{"compound": "ordered CsI0.5Cl0.5", "space_group": "P4/mmm, #123", "method": "DFT-PBE", "remark": "doubtful: the cell and its end members may not have kept one structure", "excess enthalpy over a mechanical mixture of Pm-3m CsCl and Pm-3m CsI [meV per atom]": 49.67}